[ωB97X-D3(BJ)] transition structure for formation of Sn(C2H5)(CH3)3 and Zn(C2H5)(CH3) via gas-phase ligand exchange of Sn(CH3)4 with Zn(C2H5)2, singlet pathway: Sn-C distance (breaking bond) = 2.58 Å, MBO of the breaking Sn–C bond = 0.35, Zn-C distance (breaking bond) = 2.13 Å, MBO of the breaking Zn–C bond = 0.57, forming Sn–C bond length = 2.58 Å, Mayer's bond order for the nascent tin-carbon bond = 0.37
[ωB97X-D3(BJ)] Sn(CH3)2(NH2)2 + NH3 → Sn(CH3)(NH2)3 + CH4 (gas-phase protonolysis): reacting Sn-C bond length in reactant 1 = 2.12 Å, Mayer bond order of the first reactant's reacting tin–carbon bond = 1.06, Hirshfeld charge q_Sn in reactant 1 = 0.60 e, reacting H-N bond distance in reactant 2 = 1.01 Å, BO_Mayer(H–N) of the reacting bond in reactant 2 = 1.00
[ωB97X-D3(BJ)] prereaction complex for the ligand exchange SnH2(CH3)2(g) + BH3(g) → SnH3(CH3)(g) + BH2CH3(g), spin-zero state: r_Sn–C (bond cleaved in the reaction) = 2.11 Å, Sn–C Mayer BO (bond cleaved in the reaction) = 1.08, r_B–H (bond cleaved in the reaction) = 1.29 Å, B–H Mayer BO (bond cleaved in the reaction) = 0.58, separation of the tin and hydrogen atoms between which the reaction forms a bond = 1.92 Å, Mayer bond order of the Sn–H bond formed in the reaction = 0.36
[ωB97X-D3(BJ)] pre-reaction complex of the gas-phase protolysis Sn(CH3O)(CH3)3 + CH3OH → Sn(CH3O)2(CH3)2 + CH4, spin-zero state: r_Sn–C (bond cleaved in the reaction) = 2.12 Å, Sn–C Mayer BO (bond cleaved in the reaction) = 1.07, r_H–O (bond cleaved in the reaction) = 0.98 Å, H–O Mayer BO (bond cleaved in the reaction) = 0.92, separation of the tin and oxygen atoms between which the reaction forms a bond = 3.30 Å, Mayer bond order of the Sn–O bond formed in the reaction = 0.07